Q: What does r²SCAN+rVV10 give for a C atom (bonded to H and 2 C, and to O of the surface) of intact adsorbed benzene on 0.25 ML O(fcc)/Ir(111)-(2×2) (coverage 0.98 per nm²) (remark: a bond of the surface opens)?
A: The bond length C-H is 1.11 Å, the bond length C-C is 1.51 Å, the bond length C-O (to the surface) is 1.40 Å and the height above the adsorbate-free surface's top heavy atom is 1.4 Å.

Task: estimate the HSE06 on r²SCAN geometries result for the O atom (of those within 4 Å) whose 1s level changes most at an O vacancy holding one H (charge -1; with two electrons trapped on metals) in amorphous InGaZnO4 (remark: such values missed their lab check; a learned potential made the glass; some sites may ionize in a larger cell; some sites aren't minima in HSE06; some sites include a lasting rearrangement of the glass; most sites are probably less stable than at charge +1).
Answer: size of the quadrupole coupling C_Q of ¹⁷O (mean over 47 sites) 4.07 MHz, size of the quadrupole coupling C_Q of ¹⁷O (lowest of 47 sites) 1.78 MHz, size of the quadrupole coupling C_Q of ¹⁷O (highest of 47 sites) 6.53 MHz, scatter (1σ) of the size of the quadrupole coupling C_Q of ¹⁷O (over 47 sites) 1.21 MHz, size of the quadrupole coupling C_Q of ¹⁷O (mean over the 4 sites where it's bonded to 2 Ga and 1 Zn) 4.90 MHz and size of the quadrupole coupling C_Q of ¹⁷O (mean over the 4 sites where it's bonded to 1 Ga and 2 Zn) 4.25 MHz

Q: What does HSE give for a H interstitial defect complexed with a native O interstitial in baddeleyite (zirconia) (in its lowest form at each charge) (remark: the pair may not be bound; not checked against measurements)?
A: The transition level above the valence band top at a hydrostatic volume change of -1.5% (-1/-3) is 4.654 eV, the transition level above the valence band top at a hydrostatic volume change of +1.5% (-1/-3) is 4.595 eV, the transition level above the valence band top at -2% biaxial strain in the (001) plane (-1/-3) is 4.737 eV, the transition level above the valence band top at +2% biaxial strain in the (001) plane (-1/-3) is 4.526 eV, the transition level above the valence band top at -1% strain under uniaxial stress along [100] (-1/-3) is 4.669 eV and the transition level above the valence band top at +1% strain under uniaxial stress along [100] (-1/-3) is 4.564 eV.

Task: estimate the r²SCAN+rVV10 result for antipolar orthorhombic (Pbca) HfO2 with Er on 18.8% of the cation sites and compensating vacancies on 4.69% of the O sites (stress-free, one quasi-random Hf26Er6O61 cell) (remark: not checked against measurements; a more distorted form of the stress-free antipolar phase is lower).
Answer: shortest edge of the pseudocubic cell 5.065 Å, middle edge of the pseudocubic cell 5.116 Å and longest edge of the pseudocubic cell 5.237 Å